Calculated properties

r2SCAN molecular dynamics gives the recoil ejection of F from the surface of H-terminated Si(100)-(2×1) (one H per dimer atom) after addition of 3.4 HF per nm² (kick along the outward normal to the F atom, which has 1 F-Si bond to the surface and is outermost, 1.18 nm² cell at 0 K) (remark: not checked against measurements) an estimated residual outward kinetic energy of F3Si after escape, for a recoil energy of 7.345 eV of 0.34 eV, an estimated residual outward kinetic energy of F3Si after escape, for a recoil energy of 8.175 eV of 0.72 eV, an estimated residual outward kinetic energy of F3Si after escape, for a recoil energy of 8.625 eV of 0.34 eV, an estimated outward kinetic energy E_k retained by the fluorine atom after ejection by a recoil of 9.099 eV of 0.12 eV and an estimated outward kinetic energy E_k retained by the fluorine atom after ejection by a recoil of 9.73 eV of 1.15 eV.